Simulation summary

SrYScTe4 (P2/m), biaxial ε∥ = +0.8%, (001) plane | PBEsol | energy relative to the unstrained cell 0.881 meV/atom | mean in-plane stress, positive in tension 0.506 GPa
In3Ga2As5 (R3m), +3% biaxial strain in the (0001) plane | PBEsol | energy relative to the unstrained cell 16.86 meV/atom | mean in-plane stress, positive in tension 3.321 GPa
CaZnP (C2/m), uniaxial strain ∥ [010]: +3% | r2SCAN+rVV10 | energy relative to the unstrained cell 4.339 meV/atom | uniaxial stress, positive in tension 2.138 GPa
FeSi-type ruthenium monosilicide (P2_13), biaxial ε∥ = -2%, (111) plane | PET-MAD-S 1.6 (machine-learned potential) | energy relative to the unstrained cell 10.91 meV/atom | mean in-plane stress, positive in tension -6.806 GPa
KCuH2 (C2/m), uniaxial ε_[001] = +3%, ε⊥ = 0 | PBEsol | energy relative to the unstrained cell 1.629 meV/atom | uniaxial stress, positive in tension 1.106 GPa
normal spinel magnesium aluminate, uniaxial strain ∥ [111]: -3% | r2SCAN | energy relative to the unstrained cell 10.32 meV/atom | uniaxial stress, positive in tension -11.37 GPa
InGa5Sb6 (R3), -1% biaxial strain in the (0001) plane | r2SCAN | energy relative to the unstrained cell 2.314 meV/atom | mean in-plane stress, positive in tension -1.277 GPa
pyrite-type zinc peroxide, +1% equibiaxial strain in (110), other strain components zero | PBEsol | energy relative to the unstrained cell 2.117 meV/atom | mean in-plane stress, positive in tension 3.446 GPa
ZrTiTe4 (P2/m), -2% uniaxial strain along [001] | optB88-vdW | energy relative to the unstrained cell 2.712 meV/atom | uniaxial stress, positive in tension -1.475 GPa
Cu3AgCl4 (I-42m), biaxial ε∥ = -0.8%, (001) plane | GFN1-xTB (tight binding) | energy relative to the unstrained cell 0.292 meV/atom | mean in-plane stress, positive in tension -0.261 GPa
BaPdSnSi2 (I4mm), +1.5% [001]/[110] shear strain | MACE-MPA-0 (machine-learned potential) | energy relative to the unstrained cell 0.655 meV/atom | shear stress 0.612 GPa
Ba4SeTe3 (Cmmm), +1.6% biaxial strain in the (001) plane | SevenNet-0 (machine-learned potential) | energy relative to the unstrained cell 1.153 meV/atom | mean in-plane stress, positive in tension 0.270 GPa